DFT results

TiZnIr2 (#123) by PBEsol (remark: doubtful: the cell and its end members may not have kept one structure) -> energy of mixing from TiIr3 and TiZn3 in the Pm-3m structure -90.66 meV/atom